Q: What does DFT (PBEsol) give for a (001) film of Cr2ZrS4 (about 11 Å thick (on the ordered crystal's own axes), with Se for the outermost S)?
A: The WF is 4.69 eV.

Q: What does DFT (PBEsol) give for Ag1 Mg5 Sn4(110) (P4/mmm) (9.4 Å film)?
A: The WF is 3.85 eV.

Q: What does HSE06 hybrid DFT give for a (110) thin film of Ir1 Sc1 Y1 Zn1 (about 10 Å thick, with Hf for the outermost Sc)?
A: The WF is 3.51 eV.

Task: estimate the DFT (PBEsol) result for Ag1 Mg1 Pt1 Zr1(110) (F-43m) (7.0 Å film).
Answer: WF 4.00 eV

Q: What does MS-PBEl give for Pd2 Pt7(0001) (P-31m) (20.3 Å film)?
A: The WF is 5.66 eV.

Task: estimate the DFT (PBEsol) result for Mo6 Nb2 Ti1(001) (P-1) (15.1 Å film).
Answer: WF 4.10 eV

Q: What does r2SCAN+D3(BJ) give for a freestanding sheet of Mo1 Te6 V2 (C2/m) (1 layer)?
A: The WF is 4.79 eV.

Q: What does HSE06 hybrid DFT give for the (10-10) surface of ScIrSn (P-62m) (19.5 Å film)?
A: The WF is 4.17 eV.

Q: What does HSE03 give for Ge1 Sc5 Se5(100) (C2/m) (17.1 Å film)?
A: The WF is 3.62 eV.

Task: estimate the DFT-LDA result for C1 Mg1 Ti2(11-20) (R3m) (7.7 Å film).
Answer: WF 3.38 eV

Q: What does optB88-vdW give for the (11-20) surface of PdCu2Sn2 (P-6m2) (4.4 Å film)?
A: The WF is 4.57 eV.

Task: estimate the r2SCAN meta-GGA result for the (110) surface of Fe4Rh5Zn (P4/mmm) (6.3 Å film).
Answer: WF 4.76 eV

Task: estimate the optPBE-vdW result for Au1 Co1 Sn6(11-20) (R-3) (12.6 Å film).
Answer: WF 4.28 eV

Task: estimate the r2SCAN meta-GGA result for Nb1 Rh5 Zr6(001) (Immm) (6.9 Å film).
Answer: WF 4.04 eV

Q: What does HISS give for the (110) surface of Sc3NiZn2 (P4/mmm) (9.1 Å film)?
A: The WF is 3.75 eV.

Q: What does DFT (PBEsol) give for the (001) surface of RuAl12 (Im-3) (11.2 Å film)?
A: The WF is 4.08 eV.

Q: What does HSE06 hybrid DFT give for Ag5 Bi1 Te6(010) (C2/m) (12.4 Å film)?
A: The WF is 4.96 eV.

Q: What does r2SCAN meta-GGA give for the (11-20) surface of TiTaZnC (R3m) (9.2 Å film)?
A: The WF is 3.23 eV.

Q: What does DFT (PBEsol) give for the (110) surface of Au8Ag3Ga2 (Cmmm) (7.0 Å film)?
A: The WF is 4.78 eV.

Q: What does r2SCAN meta-GGA give for the (10-10) surface of Pd5Ni (R32) (6.7 Å film)?
A: The WF is 4.59 eV.

Q: What does DFT (PBEsol) give for In1 Ir4 Sc5(110) (P4/mmm) (4.4 Å film)?
A: The WF is 3.68 eV.

Q: What does r2SCAN meta-GGA give for the (11-20) surface of Mg3Pd (P63/mmc) (4.6 Å film) (remark: doubtful)?
A: The WF is 3.41 eV.

Q: What does r2SCAN meta-GGA give for the (11-20) surface of LaYCu2Si2 (P-3m1) (8.3 Å film) (remark: doubtful: the cells may differ in a second way, such as a distortion that only some of them made, so their differences needn't come from the stated change)?
A: The WF is 3.49 eV.

Q: What does r2SCAN meta-GGA give for Ga1 Mn1 Pd2(100) (I4/mmm) (5.9 Å film)?
A: The WF is 4.28 eV.